At the r2SCAN level, C3 Mo2 Sb3 Ti4 [#15] shows a Mo–C nearest-neighbor distance of 2.11 angstrom, a Ti–C nearest-neighbor distance of 2.14 angstrom and a Ti–Sb nearest-neighbor distance of 2.83 angstrom. At the r2SCAN+rVV10 level, Cl6 Li1 Nb1 Rb2 [#12] shows a Li–Cl nearest-neighbor distance of 2.47 angstrom, a Nb–Cl nearest-neighbor distance of 2.48 angstrom and a Rb–Cl nearest-neighbor distance of 3.39 angstrom. At the r2SCAN+rVV10 level, Bi3 Se1 Te2 [#164] shows a Bi–Se nearest-neighbor distance of 2.91 angstrom, a Bi–Bi nearest-neighbor distance of 3.03 angstrom and a Bi–Te nearest-neighbor distance of 3.05 angstrom. At the r2SCAN+rVV10 level, F14 O10 Re4 Xe3 [#2] shows a Re–O nearest-neighbor distance of 1.67 angstrom, a Re–F nearest-neighbor distance of 1.85 angstrom and a Xe–O nearest-neighbor distance of 1.98 angstrom.